HISS run on YScO4 in Cm, no. 8, substitutional Ti impurity at the Y site (Ti_{Y}), 12.5% Ti finished: calculated gap between filled and empty levels = 4.103 eV, net spin moment of the cell = 1 μB, largest spin moment on one atom = 0.796 μB
GFN1-xTB (tight binding) run on Ge2Si in Cm, no. 8, substitutional In impurity at the Ge site (In_{Ge}) (next to 2 Ge and 2 Si), 1 in 24 finished: calculated gap between filled and empty levels = 0.000 eV
optPBE-vdW run on BaCu3O4 in Cmmm, no. 65, substitutional As impurity at the Cu site (As_{Cu}) (site 2 of 2), 1 in 12 (remark: doubtful: the moment doesn't fit the electron count, so bands are partly filled on this k-mesh) finished: calculated gap between filled and empty levels = 0.000 eV
HSE06 hybrid DFT run on Mn2SnS6 in C2/m, no. 12, neutral Mn self-interstitial (Mn_{i}), 27-atom cell finished: calculated gap between filled and empty levels = 0.000 eV, net spin moment of the cell = 25 μB, largest spin moment on one atom = 4.400 μB
SOGGA run on Ba2RuAlO6 in Fm-3m, neutral Ba vacancy, 30-atom cell (remark: not the ground state; doubtful: the moment doesn't fit the electron count, so bands are partly filled on this k-mesh) finished: calculated gap between filled and empty levels = 0.000 eV
HSE06 hybrid DFT run on NaGeSb in P63mc, no. 186, substitutional Si impurity at the Sb site (Si_{Sb}), 1 in 8 finished: calculated gap between filled and empty levels = 0.000 eV
B3LYP run on Ba2CaS3 in P-3m1, no. 164, substitutional P impurity at the S site (P_{S}) (next to 3 Ba and 3 Ca), 1 in 12 finished: calculated gap between filled and empty levels = 1.554 eV, net spin moment of the cell = 1 μB, largest spin moment on one atom = 0.323 μB
DFT-LDA run on Hg2Zn2S3Te in Pm, no. 6, substitutional Al impurity at the Zn site (Al_{Zn}) (site 2 of 4), 1 in 8 finished: calculated gap between filled and empty levels = 0.000 eV
HSE06 hybrid DFT run on TaNb7As3P5 in C2, no. 5, substitutional Ti impurity at the Nb site (Ti_{Nb}) (site 2 of 4), 1 in 14 finished: calculated gap between filled and empty levels = 0.000 eV
DD-r2SCANH run on K2AuSb in Cmcm, no. 63, substitutional Ge impurity at the Sb site (Ge_{Sb}), 1 in 8 finished: calculated gap between filled and empty levels = 1.219 eV, net spin moment of the cell = 1 μB, largest spin moment on one atom = 0.225 μB
DFT-LDA run on Mo2S3Se in R3m finished: calculated gap between filled and empty levels = 0.178 eV
WC run on In5GaP3As3 in Cm, no. 8 finished: calculated gap between filled and empty levels = 0.040 eV